r2SCAN gives hexagonal Ag1 Mg14 Sb1 [P-6m2] a lattice parameter along the a axis of 6.271 Å and a unit-cell edge length c of 10.22 Å.

PBE+D3(BJ) predicts that Cl_Se (site 4 of 5) in trigonal Pt3 S1 Se5 [P3m1] (5% Cl) has a lattice parameter along the a axis of 3.737 Å, a unit-cell edge length c of 14.41 Å, a mean dopant-site bond length (CN = 3) of 2.568 Å and a per-atom volume change ΔV/V0 of 0.462 %.

PBEsol predicts that rhombohedral Na2 Nb1 O6 Ta1 [R-3] has a lattice parameter along the a axis of 5.496 Å and a unit-cell edge length c of 13.59 Å.

PBE gives rhombohedral Fe1 Ni1 [R-3m] a lattice parameter along the a axis of 2.516 Å, a unit-cell edge length c of 12.39 Å, a calculated density of 8.399 g/cm^3, a mean nearest-neighbour (NN) spacing of 2.516 Å and a minimum nearest-neighbour distance of 2.516 Å. Experimentally, Fe1 Ni1 (tetrataenite, P4/mmm) has a density of 8.275 g/cm³ (calculated from cell).